DFT results

Task: estimate the HSE06 hybrid DFT result for AgAuCuSbTe4 (P222).
Answer: atomic volume 27.2 Å³ per atom

Q: What does HSE06 hybrid DFT give for tetragonal GdVO$_{4}$ (P4/nbm, No. 125) (ε_[110] = -3%, uniaxial)?
A: The lowest optical phonon frequency at Γ (imaginary shown as negative) is 104.9 cm⁻¹.

Task: estimate the r2SCAN meta-GGA result for Rb2Sc2F4BrCl3 (I4mm).
Answer: static ε$_{r}$ 7.0

Q: What does SevenNet-l3i5 (machine-learned potential) give for tetragonal Au$_{4}$GeBi$_{2}$S (I4/mmm, No. 139) (remark: without LO-TO splitting)?
A: The ω$_{max}$(Γ) is 183 cm⁻¹.

Q: What does r2SCAN meta-GGA give for trigonal Be$_{3}$Hg$_{2}$ZnSe$_{6}$ (P3m1, No. 156) (fixed Be$_{3}$Hg$_{2}$ZnS$_{6}$ cell)?
A: The average nearest-neighbor distance is 2.227 Å and the average distance from the Se site to the atoms in its nearest-neighbour shell is 2.288 Å.

Q: What does GGA-PBEsol give for tetragonal Hf$_{2}$Pt$_{3}$ (I4/mmm, No. 139)?
A: The density of states within about 0.2 eV of the Fermi energy is 0.443 states/eV per atom.

Task: estimate the r²SCAN+D3(BJ) result for rhombohedral ZnIn$_{2}$TiO$_{6}$ (R3, No. 146).
Answer: ⟨ε$_{∞}$⟩ 4.845, long-wavelength refractive index n$_{∞}$ averaged over polarisation directions 2.201 and extraordinary minus ordinary refractive index -0.111

Q: What does r2SCAN meta-GGA give for monoclinic MgTeSe$_{4}$ (P2/c, No. 13)?
A: The density is 4.744 g/cm3, the average nearest-neighbor distance is 2.497 Å, the cell parameter a is 5.824 Å, the lattice parameter b is 7.790 Å, the lattice parameter c is 7.258 Å and the interaxial angle β in the conventional cell is 96.02 degrees.

Task: estimate the mBEEF result for cubic Rb$_{2}$MgCdF$_{6}$ (Fm$\bar{3}$m, No. 225) (remark: doubtful).
Answer: orientationally averaged effective hole mass (harmonic average) 2.813 m₀

Task: estimate the r2SCAN meta-GGA result for tetragonal Ni$_{4}$AgAl$_{5}$ (P4/mmm, No. 123).
Answer: atomic volume 12.6 Å³ per atom

Q: What does r2SCAN meta-GGA give for K6Hg3O (C2/m) (at 3 GPa)?
A: The atomic volume is 29.3 Å³ per atom.

Task: estimate the AM05 result for orthorhombic K$_{2}$InLiTeSe (I2$_{1}$2$_{1}$2$_{1}$, No. 24) (fixed K$_{2}$NaLiTeSe cell).
Answer: density of states within about 0.4 eV of the Fermi energy 0.207 states/eV per atom

Task: estimate the vdW-DF2 result for orthorhombic La$_{3}$YAs$_{4}$ (Cmmm, No. 65).
Answer: atomic volume 30.6 Å³ per atom

Q: What does HSE06 hybrid DFT give for tetragonal Nb$_{5}$W$_{3}$ (P4/mmm, No. 123)?
A: The calculated band-gap energy is 0.00 eV.

Q: What does mBEEF give for orthorhombic Sc$_{4}$PSb$_{3}$ (Cmmm, No. 65)?
A: The atomic volume is 23.6 Å³ per atom.

Q: What does r2SCAN meta-GGA give for tetragonal AgCuTl$_{2}$S$_{4}$ (I$\bar{4}$2m, No. 121)?
A: The lowest optical phonon frequency at Γ (imaginary shown as negative) is 40.92 cm⁻¹.